Calculated properties

* gas-phase reaction Fe(allyl) → Fe + allyl: B2GP-PLYP-D3(BJ)//ωB97X-D3(BJ) (remark: not checked against measurements; a ground state's spin is unsure) bond dissociation energy (BDE) at 0 K 1.12 eV
* gas-phase dissociation SiH2(NHtBu) → SiH2 + NHtBu: ωB97M-V//ωB97X-D3(BJ) (remark: not checked against measurements) bond dissociation energy (BDE) at 0 K 3.12 eV
* gas-phase dissociation Cu(PMe3) → Cu + PMe3: ωB97M-V//ωB97X-D3(BJ) (remark: not checked against measurements) bond dissociation energy (BDE) at 0 K 0.78 eV
* the gas-phase dissociation AlMe2(NH3) → AlMe(NH3) + CH3: PBE0-D3(BJ)//ωB97X-D3(BJ) (remark: not checked against measurements) bond dissociation energy (BDE) at 0 K 2.37 eV
* reaction InH₃(PH₃)(g) → InH₂(PH₃)(g) + H(g): ωB97M-V//ωB97X-D3(BJ) (remark: not checked against measurements) bond dissociation energy (BDE) at 0 K 3.13 eV
* reaction SbFBr₂(g) → SbFBr(g) + Br(g): CCSD(T)//ωB97X-D3(BJ) (remark: not checked against measurements) bond dissociation energy (BDE) at 0 K 2.86 eV
* fragmentation of CH into carbon and hydrogen atoms in the vapor phase: r²SCAN-D4//ωB97X-D3(BJ) (remark: not checked against measurements) bond dissociation energy (BDE) at 0 K 3.34 eV
* the gas-phase dissociation WCl5(SMe2) → WCl5 + Me2S: PBE0-D3(BJ)//ωB97X-D3(BJ) (remark: not checked against measurements) bond dissociation energy (BDE) at 0 K 1.03 eV
* vapor-phase Ti(SH)₂ splitting into neutral Ti(SH) and SH fragments: PBE0-D3(BJ)//ωB97X-D3(BJ) (remark: not checked against measurements) bond dissociation energy (BDE) at 0 K 3.68 eV
* gas-phase dissociation AlH(OtBu) → AlH + OtBu: B2GP-PLYP-D3(BJ)//ωB97X-D3(BJ) (remark: not checked against measurements) bond dissociation energy (BDE) at 0 K 3.61 eV
* reaction WHF₅(g) → WF₅(g) + H(g): PBE0-D3(BJ)//ωB97X-D3(BJ) (remark: not checked against measurements) bond dissociation energy (BDE) at 0 K 1.97 eV
* the gas-phase dissociation CHBr → CBr + H: B2GP-PLYP-D3(BJ)//ωB97X-D3(BJ) (remark: not checked against measurements; a ground state's spin is unsure) bond dissociation energy (BDE) at 0 K 3.32 eV
* gas-phase dissociation dmbd → CH3CCH2 + CH3CCH2, parent molecule: 2,3-dimethyl-1,3-butadiene: ωB97M-V//ωB97X-D3(BJ) (remark: not checked against measurements) bond dissociation energy (BDE) at 0 K 4.61 eV
* gas-phase dissociation PdCp(NH2) → PdCp + NH2: PBE0-D3(BJ)//ωB97X-D3(BJ) (remark: not checked against measurements; a structure keeps a stray imaginary mode) bond dissociation energy (BDE) at 0 K 2.24 eV
* the gas-phase dissociation Mg(allyl)2 → Mg(allyl) + allyl: CCSD(T)//ωB97X-D3(BJ) (remark: not checked against measurements) bond dissociation energy (BDE) at 0 K 2.23 eV
* gas-phase dissociation InCl2(OPh) → InCl(OPh) + Cl: ωB97M-V//ωB97X-D3(BJ) (remark: not checked against measurements) bond dissociation energy (BDE) at 0 K 3.69 eV